The (110) surface of Li2BrI (space group I-42d) (10.7 Å film) was studied in r2SCAN+D4, where its ionization potential equals 6.93 eV.